DFT results

rutile titanium dioxide, aluminum–gallium complex (Al_Ti–Ga_Ti), charge -2 by r2SCAN (remark: such values missed their lab check, which had only other elements) => initial-state Ti 2p BE shift vs. the perfect crystal (avg. of 2 atoms, 3.1 Å from defect center) -0.19 eV, initial-state Ti 2p BE shift vs. the perfect crystal (avg. of 2 atoms, 4.4 Å from defect center) -0.01 eV